Compound & Space group & System & experiment & Theory & Remark & Result \\
\hline
TaSiC2 & P3m1 & - & - & RPBE & - & electronic density of states near the Fermi level (within about 0.4 eV) 0.318 states/eV per atom \\
IrCu3Al8 & C2, monoclinic & - & - & DFT (PBEsol) & - & electronic density of states near the Fermi level (within about 0.4 eV) 0.348 states/eV per atom \\
ZrPtSi & P4_222, tetragonal & ε_[100] = +0.5%, uniaxial & - & DFT (PBE) & - & electronic density of states near the Fermi level (within about 0.4 eV) 0.662 states/eV per atom \\
TiNbTa2Si8 & C222, orthorhombic & -3.6% equibiaxial strain in (010), other strain components zero & - & DFT (PBE) & - & electronic density of states near the Fermi level (within about 0.4 eV) 0.288 states/eV per atom; strain energy Es 65.16 meV/atom; mean in-plane stress (negative in compression) -21.80 GPa \\
HfWTi2O8 & Cmmm, orthorhombic & -3% [100] uniaxial strain, lateral dimensions fixed & - & r2SCAN meta-GGA & - & electronic density of states near the Fermi level (within about 0.4 eV) 0.301 states/eV per atom; near-EF spin polarization 68.71 %; largest single-site spin moment (m_max) 0.557 μ_B; strain energy Es 17.79 meV/atom; longitudinal stress in uniaxial tension (+) or compression (−) -17.64 GPa \\
ordered W0.5Mo1.5N & C2/m, monoclinic & +2% equibiaxial strain in (010), other strain components zero & - & r2SCAN meta-GGA & - & electronic density of states near the Fermi level (within about 0.4 eV) 0.553 states/eV per atom; strain energy Es 18.96 meV/atom; mean in-plane stress (negative in compression) 12.27 GPa \\
Hf2ZrNbO8 & Pmm2, orthorhombic & ε_[001] = -1.2%, uniaxial & - & DFT (PBE) & doubtful & electronic density of states near the Fermi level (within about 0.4 eV) 0.253 states/eV per atom \\
W3NbS7Se & P3m1, trigonal & -1% equibiaxial strain in (0001) & - & PBE+D3(BJ) & - & electronic density of states near the Fermi level (within about 0.4 eV) 0.191 states/eV per atom; strain energy Es 3.342 meV/atom; mean in-plane stress (negative in compression) -2.865 GPa \\
Nb3Al3C5 & P63/mmc & - & - & DFT (PBEsol) & - & electronic density of states near the Fermi level (within about 0.4 eV) 0.297 states/eV per atom; polycrystalline shear modulus in the Voigt-Reuss-Hill approximation 153.8 GPa; Young's modulus (Voigt–Reuss–Hill average) 378.1 GPa; elastic stiffness c11 438.9 GPa; elastic stiffness c12 142.6 GPa; elastic stiffness c13 148.2 GPa \\
WRu & R-3m, rhombohedral & - & - & LDA+SOC & - & electronic density of states near the Fermi level (within about 0.4 eV) 0.911 states/eV per atom \\
Zr4Al3C6 & P63/mmc & at 5 GPa & - & r2SCAN meta-GGA & - & electronic density of states near the Fermi level (within about 0.4 eV) 0.085 states/eV per atom \\
FeSe & R-3m, rhombohedral & - & - & DFT (PBEsol) & - & electronic density of states near the Fermi level (within about 0.4 eV) 0.768 states/eV per atom; largest single-site spin moment (m_max) 2.739 μ_B \\
SnW2MoS8 & P3m1, trigonal & ε_[11-20] = -2%, uniaxial & - & optB88-vdW & - & electronic density of states near the Fermi level (within about 0.4 eV) 0.077 states/eV per atom \\
GaB2Sb2P & Amm2, orthorhombic & - & - & r2SCAN meta-GGA & - & electronic density of states near the Fermi level (within about 0.4 eV) 0.135 states/eV per atom \\
W3TaS4Se4 & P-6m2, hexagonal & using the W3VS4Se4 cell parameters & - & PBE+D3(BJ) & doubtful & electronic density of states near the Fermi level (within about 0.4 eV) 0.213 states/eV per atom \\
TiAl & Pmmm, orthorhombic & ordered, space group P4/mmm & - & DFT (PBE) & - & electronic density of states near the Fermi level (within about 0.4 eV) 0.898 states/eV per atom; energy relative to the Pmmm ordering -211.0 meV/atom \\
ZnNi2O4 & Imma, orthorhombic & -2.25% [100] uniaxial strain, lateral dimensions fixed & - & DFT (PBEsol) & - & electronic density of states near the Fermi level (within about 0.4 eV) 0.557 states/eV per atom; near-EF spin polarization 15.90 %; largest single-site spin moment (m_max) 0.974 μ_B; strain energy Es 4.790 meV/atom; longitudinal stress in uniaxial tension (+) or compression (−) -6.681 GPa \\
Zr4Nb2C3N3 & P-3m1, trigonal & +3.6% [11-20] uniaxial strain, lateral dimensions fixed & - & DFT (PBE) & - & electronic density of states near the Fermi level (within about 0.4 eV) 0.303 states/eV per atom \\
AgCu3As4S4 & Pm, monoclinic & -3% equibiaxial strain in (001) & - & DFT (PBEsol) & - & electronic density of states near the Fermi level (within about 0.4 eV) 0.100 states/eV per atom; strain energy Es 14.34 meV/atom; mean in-plane stress (negative in compression) -3.855 GPa \\
Ta2MoReS8 & Cm, monoclinic & +2.4% equibiaxial strain in (100) & - & DFT-LDA & doubtful & electronic density of states near the Fermi level (within about 0.4 eV) 0.236 states/eV per atom \\
CuMnSb & I-4m2, tetragonal & -1% equibiaxial strain in (001) & unstrained CuMnSb (cubic, F-43m): ordered moment = 3.9 μB (for Mn, 4.2 K) & DFT (PBE) & - & electronic density of states near the Fermi level (within about 0.4 eV) 0.380 states/eV per atom; largest single-site spin moment (m_max) 3.936 μ_B; strain energy Es 1.189 meV/atom; mean in-plane stress (negative in compression) -0.914 GPa \\
ordered W0.75Mo0.25B2 & P3m1, trigonal & ε_[0001] = +1.6%, uniaxial & - & DFT (PBEsol) & - & electronic density of states near the Fermi level (within about 0.4 eV) 0.300 states/eV per atom \\
WMo2VS8 & P3m1 & +3% uniaxial strain along [11-20], other dimensions held & - & PBE+D3(BJ) & - & electronic density of states near the Fermi level (within about 0.4 eV) 0.151 states/eV per atom; near-EF spin polarization -25.99 %; largest single-site spin moment (m_max) 0.732 μ_B; strain energy Es 9.603 meV/atom; longitudinal stress in uniaxial tension (+) or compression (−) 6.041 GPa \\
NbTi3O8 & Pmm2, orthorhombic & -2.4% equibiaxial strain in (010) & - & PW91 & doubtful & electronic density of states near the Fermi level (within about 0.4 eV) 0.324 states/eV per atom \\
In3SbBi2 & Pmm2, orthorhombic & +2% equibiaxial strain in (001), other strain components zero & - & PBE+D3 & doubtful & electronic density of states near the Fermi level (within about 0.4 eV) 0.308 states/eV per atom; strain energy Es 6.721 meV/atom \\
ordered TiS1.5Te0.5 & P3m1, trigonal & using the Mo2S3Te cell parameters & - & vdW-DF-cx & doubtful & electronic density of states near the Fermi level (within about 0.4 eV) 0.607 states/eV per atom \\
Ti3Nb3Al2C4 & P3m1, trigonal & - & - & DFT (PBEsol) & - & electronic density of states near the Fermi level (within about 0.4 eV) 0.353 states/eV per atom \\
MoCr3O8 & P2/m, monoclinic & ε_[001] = -0.8%, uniaxial & - & DFT (PBE) & - & electronic density of states near the Fermi level (within about 0.4 eV) 0.321 states/eV per atom; near-EF spin polarization 66.06 %; largest single-site spin moment (m_max) 2.496 μ_B \\
Hf3Co2Si3 & Cmcm, orthorhombic & - & - & DFT (PBE) & - & electronic density of states near the Fermi level (within about 0.4 eV) 0.711 states/eV per atom \\
NiCo3Si8 & R-3m & at 4 GPa & - & r2SCAN meta-GGA & - & electronic density of states near the Fermi level (within about 0.4 eV) 0.248 states/eV per atom \\
LiCuTi4S8 & F-43m, cubic & ε_[111] = +2%, uniaxial & - & WC & doubtful & electronic density of states near the Fermi level (within about 0.4 eV) 0.491 states/eV per atom \\
MnCd & Pm-3m, cubic & - & - & revTPSS & - & electronic density of states near the Fermi level (within about 0.4 eV) 0.571 states/eV per atom; largest single-site spin moment (m_max) 3.800 μ_B \\